First-principles data

Mo at the Σ3 (111)[1-10] symmetric tilt grain boundary (coherent twin) in fcc Rh, substituting for Rh, 3.2 solute atoms per nm²
functional: LAK + Landauer transport
remark: the same calculation in r2SCAN missed its lab check on pure metals' clean boundaries; may not be converged
solute-induced increase in specific grain boundary resistance: 0.14 fΩ m²
RA: 0.207 fΩ m²
⟨R⟩, average electron reflection probability: 31.7 %
conductance per area from the Landauer formula: 1.527 ×10¹⁵ S/m²

interstitial H near the interface of SiO2 on relaxed Si0.25Ge0.75(001), 1.0 Å into the amorphous SiO2 from interface 2, bonded to 1 Ge + 1 Si at charge +1, bonded to 1 Si at charge -1
functional: r2SCAN
remark: one site in one model; a metastable level in HSE06; the same calculation in HSE06 missed its lab check
+1/0 CTL relative to the Si0.25Ge0.75 VBM: 0.33 eV

reconstructed (101) surface of α-cristobalite SiO2 with NH2, with 4.9 HF per nm² adsorbed, removal of one surface atom as SiF4(g), surface area of 1.63 nm² per cell
functional: HSE06//r2SCAN+rVV10
remark: not checked against measurements; an upper bound; the surface is metastable, as it has a lower form
minimum removal energy over the sites sampled, any ligands coming from the surface: 4.67 eV

Si(100)-(2×1), with one H on each dimer atom, reaction Si-H* + AlH3(NMe3) → Si-AlH2(NMe3)* + H2 (ligand exchange on a hydrogen-ended surface), 1.18 nm² cell
functional: HSE06-D3(BJ)//r2SCAN+rVV10 with a CCSD(T) cluster correction
remark: not checked against measurements; includes a rearrangement after desorption
overall barrier Eb (biggest climb from any state to a downstream state, up to and including desorption): 1.50 eV

interstitial oxygen in amorphous InGaZnO4 quenched at 270 K/ps, site that relaxes to a peroxide ion in charge state 0, with one O bonded to two Ga at 1.98 and 2.12 Å and the second O to two In at 2.09 and 2.22 Å
functional: HSE06 (relaxed in HSE06)
remark: a learned potential made the glass; not checked against measurements, and a related check on crystals missed; one site in one model; includes a lasting rearrangement of the glass; a lower form of another sort isn't counted
trap depth Ec − Et (−/2−): 1.91 eV
trap level Et − Ev (−/2−): 0.49 eV

an extra Rh atom in amorphous GeSe, charge +3, Fermi level at mid-gap, mean over cells' lowest sites
functional: PBEsol on r2SCAN geometries
remark: not checked against measurements; a learned potential made the glass
solution energy referenced to bulk Rh: -0.10 eV
E_sol (ref. free Rh atom): -6.77 eV

the gas-phase protolysis SiBr3OH + H2O → SiBr2(OH)2 + HBr
functional: PW6B95-D3(BJ)//ωB97X-D3(BJ)
remark: the same calculation in ωB97M-V missed its lab check on activation energies; part of the path wasn't followed, so the barrier may be higher
ΔH‡(298 K) relative to separated reactants on the singlet surface: 53.5 kJ/mol

monoclinic HfO2, point defect B_{Hf}, q = +3, B relaxed off-site to a vacancy–interstitial-like geometry, no electron–phonon scattering, defect density 1e20 cm⁻³, isotropic average
functional: HSE06 (partly with r2SCAN force constants) + T-matrix and Boltzmann transport
remark: the same calculation in r2SCAN missed its lab check on dopants that give free carriers; the host's anharmonic force constants fit less well than usual
phonon thermal conductivity at 300 K with the defect's mass mismatch but unchanged force constants: 12.2 W m⁻¹ K⁻¹

anatase TiO2(101) fluorinated to 5.2 terminal and 5.2 bridging F per nm², surface Ti atom (bonded to 2 F and 4 O, and to O of the adsorbate; 1.5 Å below the adsorbate-free surface's top heavy atom) beside intact adsorbed HCOOH, adsorbed at a surface density of 0.86 × 10¹⁴ per cm²
functional: HSE06 ΔSCF on r2SCAN+rVV10 geometries
remark: its lab check passed, but had no case like this; its calibration, in a metal, may not carry over; functionals disagree widely; less sure for a transition metal in a compound
Ti 2p3/2 core ionization energy (relative to the vacuum level of the surface with no adsorbate, calibrated using one experimental peak): 466.34 eV

hexagonal Ti in P63/mmc, hexagonal, Mg_Ti at the unstable stacking fault along the 1/3[-12-10] slip path on (10-10)
functional: r2SCAN
remark: this method probably overstates the magnetism
magnetic moment of Mg at the site nearest the fault plane: 0.02 μ_B
μ(Mg) far from the fault: 0.00 μ_B

bare W(110), ordered monolayer of the carboxylic acid C7H5F9O2 (R-COOH → RCOO* + ½ H2, R = 1H,1H,2H,2H-perfluorohexyl), 2.83 molecules per nm², 1 per cell
functional: rev-vdW-DF2
remark: this kind of calculation missed its lab check; a carboxylate has bent over, and binds through its carbon too
ML thickness (top atom of uncoated substrate to top atom of film, leaving out H): 8.2 Å

regular Si-O bond near the interface of SiO2-covered Si0.75Ge0.25(001) strained to the Si lattice constant, 0.8 Å into the amorphous SiO2 from interface 1, total charge 0, reaction: Si-O + H2O → Si-OH + H-O
functional: r2SCAN+rVV10
remark: one path at one site in one model; the bonds that change differ from those named; not checked against measurements
forward activation energy: 2.08 eV
reverse energy barrier: 0.53 eV
energy of reaction (final minus initial state): 1.55 eV

amorphous In-Ga-Zn-O (In:Ga:Zn = 1:1:4), O atom (bonded to 1 Ga and 2 Zn; 2.82 Å from the defect) at interstitial H (charge +1; as a hydroxyl; nearest metals Zn at 2.4 Å, Zn at 2.4 Å, Zn at 2.4 Å, Zn at 2.6 Å and In at 2.7 Å)
functional: r2SCAN
remark: such values missed their lab check; a learned potential made the glass; includes a lasting rearrangement of the glass
C_Q (e²qQ/h) of ¹⁷O: 4.83 MHz
EFG tensor asymmetry: 0.50

Ge dangling bond back-bonded to three Ge atoms near the Al2O3/Ge(001) interface, 0.6 Å into the Ge from interface 2, the lower (001) face of Ge against Al2O3, total charge -1, reaction: Ge-H + H in a bond of the channel → bare Ge + H2
functional: HSE06
remark: one path at one site in one model; the bonds that change differ from those named; the products have a lower arrangement; not checked against measurements
energy of the final state relative to the neutral dangling bond alone, H2 in the gas and an electron at the conduction edge of Ge: -0.05 eV

interstitial O near the interface of ZrO2/SiO2 on Si(001), 2.4 Å into the amorphous SiO2 from interface 3, the second interface of SiO2 with ZrO2, bonded to 2 Si at charge 0, bonded to 2 Si at charge -2, Fermi level at the VBM of Si, against O2 molecules
functional: r2SCAN
remark: one site in one model; not converged with the cell's size; not checked against measurements
formation energy of the defect with charge q = -2: -1.36 eV

bilayer of α-In2Se3-type Ga2Te3 (fourfold side down) on α-In2Se3-type Ga2Te3 (fourfold side up) midway between AcBbA BaAcB and AcBbA CbBaC stacking, stacking sequence read from the bottom up, capital letters denote anions
functional: LDA
remark: not checked against measurements; rough, as the gap is nearly or fully closed; a layer's own planes slip at some shifts, so it may keep its form only by symmetry
vdW gap d_vdW (atomic plane to atomic plane): 3.426 Å

third transition state for Hf–O bond cleavage in Hf(OH)3-OHf(OH)3 (HfO2 cluster model) by H3PO4 in water, no further explicit waters, etchant at 1 mol/L, a path on which the metal first binds the new group; at this point: H transfer
functional: ωB97M-V/SMD//B3LYP-D4
Wiberg index of the scissile Hf–O bond to the leaving group: 0.56
central Hf atomic charge (IAO): 1.84 e
IAO charge on the leaving O: -0.83 e

surface reaction Si2H6* + Cl* ⟶ SiH3SiH2* + HCl* over Si-terminated CoSi2(111) with 9.0 nm⁻² of preadsorbed Cl, in-plane cell area 1.12 nm²
functional: rev-vdW-DF2
remark: the barrier may be too high, as the path starts above the reactants' lowest state; the surface itself rearranges; the layer rearranges into a higher form than its reference, and a lower one may exist; may include a further rebuilding of the surface
silicon-hydrogen distance in the activated complex (bond being broken): 1.78 Å
H–Cl distance in the transition state, forming bond: 1.64 Å
magnitude of the TS imaginary frequency with the slab atoms held fixed: 785 cm^-1
Bader charge on the adsorbate in the transition state (net): -0.24 e
ΔZPE‡ (forward): -0.08 eV

wurtzite AlN in P63mc, hexagonal, point defect Cr_{Al}, charge +1, spin 1, about C3v symmetry, nucleus: Cr with 4 N at 1.86 to 1.89 Å, part of the defect and with the most spin
functional: DD-PBE0 on HSE06 geometries
remark: transition-metal guests' couplings missed their lab check; the orbital term is left out, and may be large
isotropic ⁵³Cr hyperfine coupling constant: 19.7 MHz
anisotropic hyperfine constant b of ⁵³Cr (A∥ = a + 2b): -2.54 MHz

hydroxylated α-Al2O3(0001), with 15.3 bridging OH per nm², Ga atom (bonded to 3 Br, and to O of the surface) of intact adsorbed GaBr3, coverage 0.73 per nm²
functional: PBEsol ΔSCF on r2SCAN+rVV10 geometries
remark: not checked against measurements
ΔEB(Ga 2p3/2) relative to Ga bound to 3 Br in GaBr3(g): -2.65 eV

gaseous BClBr, name: bromochloroboron
functional: binary-encounter-Bethe (BEB) theory on G0W0 levels//ωB97X-D3(BJ)
remark: this method missed its lab check
maximum of the total ionization cross section σ_ion(E) for electron collisions: 9.37 Å²

gaseous Sn(dmae)2, name: bis(2-dimethylaminoethoxo)tin
functional: ωB97X-D3(BJ)
zero-point vibrational energy (ZPVE): 7.938 eV

SiCl3I* → SiCl2I* + Cl* on the Si/Ti-terminated C54-TiSi2(131) surface (lattice parameters a < b < c)
functional: rev-vdW-DF2
remark: this method missed its lab check; it probably has a faster way to split; further bonds break past the saddle
transition-state energy referenced to the vapor-phase reactant: -2.14 eV

B on Si's site with added H near the interface of pseudomorphic Si0.75Ge0.25 on Si(001), Si side of interface 1, d = 7.5 Å
functional: TASK
remark: one site in one model; one charge is only metastable; the passivant doesn't stay bonded at the defect; the same calculation in HSE06 missed its lab check
0/-1 CTL relative to the Si0.75Ge0.25 VBM: 1.67 eV
0/-2 CTL relative to the Si0.75Ge0.25 VBM: 1.01 eV

O-vacancy center plus extra F in the near-interface region of the HfO2/Si(001) structure, 1.1 Å from the upper (001) face of Si, interface 1, into amorphous HfO2
functional: HSE06
remark: one site in one model; shallow levels aren't counted; includes a wider rearrangement of the stack
most stable defect charge state with the Fermi energy at the top of the silicon valence band: 1 e
stable defect charge at the n-type limit of the Si gap (EF = E_CBM): -1 e

beta-Si3N4, Mg_{Si}-Si_{N}, net charge +3, at the N lattice position having 3 Si atoms 1.73 to 1.74 Å away
functional: r2SCAN
remark: such values missed their lab check
initial-state N 1s core-level binding energy shift relative to the pristine crystal for an atom 3.1 Å from the defect center (higher value of 2 inequivalent site types at that distance): 2.13 eV
initial-state N 1s BE shift vs. pristine bulk (one atom, 3.2 Å from defect center): 1.89 eV
initial-state N 1s BE shift vs. pristine bulk (one atom, 3.4 Å from defect center): 1.73 eV
ΔEB(N 1s) relative to the perfect crystal (initial state, mean of 2 atoms 3.6 Å from the defect centre): 1.29 eV
initial-state N 1s BE shift vs. pristine bulk (one atom, 4.5 Å from defect center): 3.01 eV

amorphous HfO2 between TiN(001) electrodes, Hf atom (bonded to 1 H at 1.99 Å, 5 O at 2.07 to 2.31 Å and 1 N at 2.34 Å; bonded to the added H; 2.4 Å into the amorphous HfO2 from the electrode's outer plane) at interstitial H (1.6 Å into the amorphous HfO2 from the electrode's outer plane) in a stack
functional: PBEsol ΔSCF on r2SCAN geometries
remark: atoms' shifts narrowly missed their lab check; one small model of the interface; the stack has a lower, rebuilt form; includes a wider rearrangement of the stack; atoms move off their sites; without the defect, a final state screened by an electron from the metal, up to 1 eV under the poorly screened one; a final state screened by an electron from the metal, up to 1 eV under the poorly screened one; the frozen core made Hf's shifts 21% too large in test molecules
ΔBE (Hf 4f, same atom, with defect minus without): 0.44 eV
initial-state contribution to the Hf 4f core-level shift relative to the same atom without the defect: 0.42 eV
final-state contribution to the Hf 4f core-level shift relative to the same atom without the defect: 0.02 eV

the aqueous cleavage of the B-N bond of B(NH2)2-NHB(NH2)2 (a cluster model of boron nitride) by H3PO4, 3 further explicit waters, etchant at 1 mol/L, associative path
functional: ωB97M-V/C-PCM//B3LYP-D4
remark: this method missed its lab check
relative Gibbs energy of intermediate 3 (adduct, 25 °C, separated reactants = 0): -19.7 kJ/mol
ΔG_TS4 relative to the sum of the isolated reactants (B-N scission, T = 25 °C): 0.4 kJ/mol
ΔG(separated reactants → product complex) at 25 °C: -89.3 kJ/mol

monoclinic-phase HfO2(001) capacitor with Ti3AlC(001) electrodes, O atom (bonded to 1 Al at 2.01 Å, 1 Ti at 2.03 Å and 2 Hf at 2.09 to 2.12 Å; 2.4 Å from the defect's centre; 1.5 Å into the monoclinic HfO2(001) from the electrode's outer plane) at interstitial H (1.8 Å into the monoclinic HfO2(001) from the electrode's outer plane) in a stack
functional: LAK ΔSCF on r2SCAN geometries
remark: atoms' shifts narrowly missed their lab check; one small model of the interface; the stack's own moments are left out; the oxide's binding energies are probably too high
O 1s CEBE (zero at EF, scale calibrated to one measured line): 531.21 eV

amorphous In-Zn oxide (In:Zn = 1:2), O atom (bonded to 1 In and 3 Zn at 1.95 to 2.16 Å), defect-free, quenched sample 5
functional: LAK on r2SCAN geometries
remark: such values missed their lab check; a learned potential made the glass
C_Q (e²qQ/h) of ¹⁷O: 2.76 MHz

α-BeO, point defect Li_{Be}, charge -1, atom: O with 3 Be at 1.58 Å and 1 Li at 1.81 Å, 1.8 Å from the defect
functional: r2SCAN ΔSCF
remark: such values missed their lab check
ΔEB(O 1s) relative to the perfect crystal: -1.47 eV
initial-state contribution to the O 1s core-level shift relative to the perfect crystal: -1.58 eV
final-state relaxation contribution to the O 1s BE shift from the perfect-lattice value: 0.11 eV

HfSiO4 in I41/amd, Al on Si's site next to Ti on Hf's site, charge +1, spin 1, about C1 symmetry, nucleus: Ti with 8 O at 1.94 to 2.35 Å, part of the defect, 4.49 Å from the atom with the most spin
functional: HSE06
remark: transition-metal guests' couplings missed their lab check; the orbital term is left out, and may be large
A_dip(⁴⁷Ti) (A∥ = A_iso + 2A_dip): 0.12 MHz